Simulation summary

## AlIn3P2As2 [C2]
rVV10 results
remark: doubtful: it includes the strain energy of another functional's geometry
formation energy: -0.28 eV per atom

## BeSO4 [I-4]
MS2 results
theoretical smallest direct gap: 7.887 eV

## Cs3KAg4O4 [P1]
HSE06 results
theoretical smallest direct gap: 2.625 eV

## Sn2Se3S [C2]
HSE12s results
theoretical band gap: 2.38 eV

## Sc4P3N [Pm-3m]
PET-OMat-S (machine-learned potential) results
elastic Debye temperature: 564.3 K

## NaICl2 [C2/c]
r2SCAN results
mean distance from Na to its 6 nearest neighbours: 2.873 Å

## SrBaK2I6 [R3]
HSE06 results
theoretical band gap: 5.09 eV

## BaBiAsO6 [P312], on the lattice of SrBiAsO6
r2SCAN+D3(BJ) results
lowest optical phonon at the zone centre (negative if imaginary): 67.24 cm⁻¹
mean electronic relative permittivity: 3.898
long-wavelength refractive index (mean over directions): 1.974
birefringence (extraordinary less ordinary index): -0.261

## La2Se3 [R-3c]
HSE06 results
formation energy: -2.23 eV per atom
expt.: La2Se3 (I-43d): formation enthalpy -933.5 kJ/mol

## chalcopyrite CuBSe2, biaxially strained by +0.5% in the (001) plane
r2SCAN results
lattice constant a: 5.313 Å
lattice constant c: 9.621 Å
density: 5.681 g/cm³
mean distance to the nearest neighbour: 2.166 Å
shortest distance from B to its first shell of neighbours: 2.092 Å
longest distance from B to its first shell of neighbours: 2.092 Å

## Hf3GeO8 [Pmmm]
rev-vdW-DF2 results
remark: without LO-TO splitting
highest zone-center phonon frequency: 847 cm⁻¹

## IrV2C [R3m]
PBEsol+SOC results
density of states within about 0.2 eV of the Fermi level: 0.594 states/eV per atom

## Ga3LaO6 [Pc]
PBEsol results
mean electronic relative permittivity: 5.017
long-wavelength refractive index (mean over directions): 2.240

## Ga2MgTe2Se2 [C2]
rev-vdW-DF2 results
remark: doubtful: it includes the strain energy of another functional's geometry
energy of mixing from MgGa2Te4 and MgGa2Se4 in the I-4 structure: 10.85 meV/atom

## ZnGeN2 [P6_3/mmc]
HSE06 results
lowest optical phonon at the zone centre (negative if imaginary): -83.84 cm⁻¹

## AlYLi2Se2S2 [C2]
MACE-MPA-0 (machine-learned potential) results
bulk modulus: 33 GPa

## In2S2BrI [Pmm2]
rVV10 results
shear modulus (Hill average): 15.71 GPa
Young's modulus (Hill average): 39.03 GPa
Poisson's ratio (Hill average): 0.242

## Mg2Ir3Sb [P-3m1]
PBEsol results
shear modulus (Hill average): 58.62 GPa
Young's modulus (Hill average): 158.8 GPa
elastic constant C11: 293.6 GPa
elastic constant C12: 133.8 GPa
elastic constant C13: 112.5 GPa
elastic constant C33: 336.7 GPa

## Ni3Rh2 [Immm], biaxially strained by -1% in the (100) plane
PBEsol+DMFT results
largest lasting moment of a d shell in the paramagnet: 0.245 μB
largest instantaneous moment of a d shell: 1.262 μB
mass enhancement of the quasiparticles: 1.641

## Sr3SiO [Imma]
PBEsol results
bulk modulus: 51 GPa

## Sn2Au5Ag [I4/mmm]
r2SCAN+SOC results
volume: 18.8 Å³ per atom

## Ba2MgAs2 [Cmc21]
HSE06 results
theoretical smallest direct gap: 1.539 eV

## HfTa2C3 [P-3m1]
MS1 results
volume: 13.5 Å³ per atom

## RuSi [Pnma]
SevenNet-l3i5 (machine-learned potential) results
lowest optical phonon at the zone centre (negative if imaginary): 98.90 cm⁻¹